{"formula": "trigonal Ti3CN2", "sg": "P-3m1", "xc": "revTPSS", "density of states N(E) averaged over approximately EF ± 0.4 eV [states/eV per atom]": 0.360}
{"formula": "rhombohedral Si2CGe", "sg": "R3m", "case": "biaxially strained by +0.5% in the ordered crystal's own (0001) plane", "xc": "BLYP", "density of states N(E) averaged over approximately EF ± 0.4 eV [states/eV per atom]": 0.180}
{"formula": "gamma-Fe2SiO4", "sg": "Fd-3m", "xc": "DFT-LDA", "density of states N(E) averaged over approximately EF ± 0.4 eV [states/eV per atom]": 0.419, "electron spin polarization in an energy window around EF [%]": -88.60, "largest single-site spin moment (m_max) [μB]": 3.523, "experimental value": "Fe2SiO4 (fayalite, Pnma): ordered moment 3.88 μB (for Fe, 10 K, M1 site, canted, neutron diffraction)"}
{"formula": "CoPtSi4", "sg": "P4/mmm", "case": "Fe substituting for Co, 1 in 4", "xc": "GGA-PBEsol", "density of states N(E) averaged over approximately EF ± 0.4 eV [states/eV per atom]": 0.259}
{"formula": "tetragonal Fe2B", "sg": "I4/mcm", "case": "C_B defect, 25% C doping", "xc": "GGA-PBE", "density of states N(E) averaged over approximately EF ± 0.4 eV [states/eV per atom]": 0.764, "electron spin polarization in an energy window around EF [%]": -23.98, "net magnetic moment of the simulation cell (spin only) [μB]": 15.58, "largest single-site spin moment (m_max) [μB]": 2.085}
{"formula": "HfSnSe3Te", "sg": "P3m1", "case": "Cl substituting for Se (site 1 of 3), 16.7% Cl", "xc": "LDA (VWN)", "density of states N(E) averaged over approximately EF ± 0.4 eV [states/eV per atom]": 0.293}
{"formula": "orthorhombic Pt3Si2", "sg": "Cmcm", "xc": "r²SCAN", "density of states N(E) averaged over approximately EF ± 0.4 eV [states/eV per atom]": 0.319}
{"formula": "WCrB8", "sg": "C2/m", "case": "C substituting for B (site 2 of 4), 12.5% C", "xc": "GGA-PBE", "density of states N(E) averaged over approximately EF ± 0.4 eV [states/eV per atom]": 0.198}
{"formula": "NbMoS2Se2", "sg": "P3m1", "case": "neutral Nb vacancy, 24-atom cell", "xc": "PBE+D3(BJ)", "density of states N(E) averaged over approximately EF ± 0.4 eV [states/eV per atom]": 0.260}
{"formula": "trigonal HfTi4S5Se5", "sg": "P3m1", "case": "As_S defect (site 3 of 5), 20% As doping", "xc": "GGA-PBEsol", "density of states N(E) averaged over approximately EF ± 0.4 eV [states/eV per atom]": 0.338}
{"formula": "rhombohedral Hf8C5", "sg": "R-3m", "case": "O_C defect (site 3 of 3), 1/10 substitution", "xc": "GGA-PBE", "density of states N(E) averaged over approximately EF ± 0.4 eV [states/eV per atom]": 0.365}
{"formula": "orthorhombic PtGa4", "sg": "Ccce", "xc": "GGA-PBEsol", "remark": "doubtful", "density of states N(E) averaged over approximately EF ± 0.4 eV [states/eV per atom]": 0.364}
{"formula": "orthorhombic Li2Mg", "sg": "Cmcm", "case": "Sn_Mg defect, 1/12 substitution", "xc": "GGA-PBEsol", "density of states N(E) averaged over approximately EF ± 0.4 eV [states/eV per atom]": 0.446}
{"formula": "monoclinic TiTaNbAl9", "sg": "Cm", "xc": "GGA-PBE", "density of states N(E) averaged over approximately EF ± 0.4 eV [states/eV per atom]": 0.274}
{"formula": "CuPt-ordered GaAs0.5Sb0.5", "xc": "r2SCAN+SOC", "remark": "doubtful", "density of states N(E) averaged over approximately EF ± 0.4 eV [states/eV per atom]": 0.021}
{"formula": "trigonal ordered Mg0.5Cd0.5", "sg": "P3m1", "case": "Li_Mg defect (site 2 of 3), 16.7% Li doping", "xc": "PW91", "density of states N(E) averaged over approximately EF ± 0.4 eV [states/eV per atom]": 0.350}